{"formula": "Co2PtNi", "sg": "#123", "xc": "LDA", "remark": "doubtful: it includes the strain energy of another functional's geometry", "formation energy [eV/atom]": -0.03}